MN12-SX gives Al<sub>2</sub>NP (Pmma, No. 51) a computed E<sub>g</sub> of 1.34 eV.
LDA gives GaAlSe2 (P-6m2) a heat of formation of -0.62 eV per atom.
MACE-MPA-0 (machine-learned potential) gives Pd<sub>2</sub>AgS<sub>4</sub> (P2/m, No. 10) a shear modulus (VRH average) of 15.91 GPa, a VRH Young's modulus of 44.42 GPa, a Poisson's ratio (Hill) of 0.396, a longitudinal sound speed in the polycrystalline material of 4.142 km/s, a shear sound speed (polycrystalline) of 1.716 km/s and a Debye temperature from elastic wave velocities of 214.0 K.
vdW-DF-C09 gives SRO (SrRuO<sub>3</sub>) (I4/mcm, No. 140) a magnetic moment of 0.30 μB/atom. In experiments on SrRuO3 (GdFeO3-type orthorhombic perovskite, Pnma), the saturation moment per atom is 0.32 μB (approximate).
PBEsol predicts that Cd<sub>3</sub>PrBi<sub>2</sub> (P-3m1, No. 164) has a magnetic moment of 0.42 μB/atom.
PBEsol gives MnPt<sub>6</sub>Zn (P4/mmm, No. 123) a magnetic moment of 0.49 μB/atom.
r²SCAN gives Zr3Co3Zn2Hg (Amm2) (-1.5% biaxial strain in the (001) plane) a magnetic moment of 0.22 μB/atom.
r²SCAN gives UMn<sub>2</sub>Ge<sub>2</sub> (I4/mmm, No. 139) ((001) biaxial strain, ε = +3.6%) a density of states within about 0.2 eV of the Fermi energy of 0.695 states/eV per atom, a degree of spin polarisation around E<sub>F</sub> of -14.11 % and a maximum local spin moment of 3.815 Bohr magnetons.
PBEsol0 gives NaAg3HfTe4 (P-43m) a computed E<sub>g</sub> of 2.98 eV.
r²SCAN gives CoNi<sub>2</sub>Sn<sub>8</sub> (P-1, No. 2) a density of states within about 0.4 eV of the Fermi energy of 0.443 states/eV per atom, a shear modulus (VRH average) of 31.07 GPa, a VRH Young's modulus of 82.33 GPa, a Poisson's ratio (Hill) of 0.325, a longitudinal sound speed in the polycrystalline material of 3.915 km/s and a shear sound speed (polycrystalline) of 1.993 km/s.
PBEsol gives Ba<sub>3</sub>Bi<sub>2</sub>P<sub>4</sub> (C2/c, No. 15) a computed minimum direct band gap of 0.710 eV.
r²SCAN predicts that FrKNaP (P-3m1, No. 164) has a C<sub>33</sub> of 5.29 GPa and a C<sub>44</sub> of 4.17 GPa.
r²SCAN predicts that WAu<sub>5</sub> (P-62m, No. 189) ((0001) biaxial strain, ε = -1.2%) has a unit-cell parameter a of 4.909 angstrom, a cell parameter along the c axis of 4.855 angstrom, a theoretical density of 19.16 g cm⁻³, a ⟨d<sub>NN</sub>⟩ of 2.781 angstrom, a minimum first-shell distance around Au of 2.728 angstrom and a distance from gold to the furthest atom in its first coordination sphere of 2.945 angstrom.
r²SCAN predicts that InS (Pnnm) (+3.38% shear strain between [010] and [100]) has an optical transition energy (median) of 4.633 eV, an E<sub>strained</sub> − E<sub>unstrained</sub> of 2.713 meV per atom and a stress in shear of 1.022 GPa.
OFR2 predicts that MgLi<sub>2</sub>SiSe<sub>4</sub> (I-42m, No. 121) has a heat of formation of -1.01 eV per atom.
PBEsol gives Nb<sub>6</sub>V (R-3, No. 148) ((0001) biaxial strain, ε = -0.75%) a computed E<sub>g</sub> of 0.00 eV.
r²SCAN predicts that FeCo<sub>3</sub>Ge (Cmcm, No. 63) has a unit-cell parameter a of 4.003 angstrom, a cell parameter along the b axis of 14.29 angstrom, a cell parameter along the c axis of 4.008 angstrom, a theoretical density of 8.847 g cm⁻³, a ⟨d<sub>NN</sub>⟩ of 2.448 angstrom and a minimum first-shell distance around Ge of 2.452 angstrom.
PBEsol gives Mg<sub>2</sub>NiO<sub>3</sub> (P-3m1, No. 164) an electron band mass of 1.39 m0.
HSE06 predicts that Na<sub>2</sub>IrBr<sub>5</sub> (P4/mmm, No. 123) (remark: doubtful: it includes the strain energy of another functional's geometry) has a heat of formation of -0.93 eV per atom.
PET-OMat-S (machine-learned potential) gives Zn<sub>3</sub>PrBi<sub>2</sub> (P-3m1, No. 164) ((0001) biaxial strain, ε = +2.4%) an E<sub>strained</sub> − E<sub>unstrained</sub> of 4.677 meV per atom and an average in-plane stress (tensile positive) of 1.212 GPa.
MACE-MPA-0 (machine-learned potential) predicts that Lu2HfN2S2 (I4/mmm) (remark: without LO-TO splitting) has an ω<sub>max</sub>(Γ) of 733 cm^-1.
PBEsol predicts that Rb<sub>2</sub>TeO<sub>2</sub>F<sub>4</sub> (I4/m, No. 87) has a computed E<sub>g</sub> of 3.36 eV.
PBE0 predicts that K<sub>2</sub>PtI<sub>3</sub>Br (Amm2, No. 38) has a computed minimum direct band gap of 2.888 eV.
r²SCAN predicts that V<sub>7</sub>Ge (Pm-3, No. 200) has a unit-cell parameter a of 4.740 angstrom, a theoretical density of 6.691 g cm⁻³ and a ⟨d<sub>NN</sub>⟩ of 2.398 angstrom.